{"formula": "orthorhombic intermetallic Gd2Pt", "sg": "Pnma", "xc": "r²SCAN", "modulus of the Gd atomic spin moment with SO coupling [Bohr magnetons]": 7.15, "spin contribution to the total magnetic moment with SOC [μB per formula unit]": 15.20}
{"formula": "tetragonal Tb2Ti2O5S2", "sg": "I4/mmm", "xc": "r²SCAN", "average Bader volume of Tb [Å³]": 13.9, "average Bader volume of Ti [Å³]": 7.3, "average Bader volume of O [Å³]": 14.4, "average Bader volume of S [Å³]": 23.3}
{"formula": "triclinic C24H22CoN8O4S2", "sg": "P-1", "xc": "r2SCAN+rVV10 shifted to the HSE06 gap", "refractive index n (λ → ∞)": 1.79, "high-frequency dielectric constant ε_∞": 3.19, "refractive index at 589 nm": 1.83, "birefringence in the long-wavelength limit": 0.268, "double refraction for 589 nm light": 0.305, "Abbe number V_d": 22}
{"formula": "orthorhombic CrSeI", "sg": "Cmcm", "xc": "r2SCAN+rVV10", "electron effective mass along the c axis [mₑ]": 0.25, "electron effective mass along a [mₑ]": 5.3, "electron effective mass along the b axis [mₑ]": 15}
{"formula": "monoclinic thallium vanadium sulfide TlV3S5", "sg": "C2/m", "xc": "HSE", "calculated bandgap energy [eV]": 1.10}
{"formula": "trigonal RbSbTeO6", "sg": "P312", "xc": "r²SCAN", "hydrostatic pressure coefficient of the energy gap [meV/GPa]": 61.7, "calculated V(dE_g/dV) [eV]": -2.60, "calculated slope of the minimum direct gap vs. ln(V/V_0) [eV]": -2.54, "bulk modulus B [GPa]": 42.1}
{"formula": "monoclinic terbium osmium chloride Tb4OsCl4", "sg": "C2/c", "xc": "r2SCAN+rVV10", "average partial charge on terbium by Bader partitioning [e]": 1.54, "average partial charge on osmium by Bader partitioning [e]": -2.87, "average partial charge on chlorine by Bader partitioning [e]": -0.82}
{"formula": "monoclinic thallium lanthanum chloride TlLa2Cl7", "sg": "C2/m", "xc": "HSE", "calculated smallest direct gap [eV]": 5.66, "calculated electronic band gap E_g with SOC included [eV]": 5.22, "calculated smallest same-k valence-to-conduction gap with SOC [eV]": 5.22}